Simulation summary

Calculations on monoclinic Pb₃SnTe₃S (space group Cm) with PET-MAD-S 1.6 (machine-learned potential) yield a bulk elastic modulus of 26 GPa.